Simulation summary

With GW (G0W0 from PBE), we obtain for LiZnP (F-43m) (+0.5% uniaxial strain along [001]) a computed lowest direct band-gap energy E_dir of 2.450 eV.

Calculations on SnGeSi2O8 (Pmmm) with AM05 yield a mean atomic volume of 9.4 A^3/atom.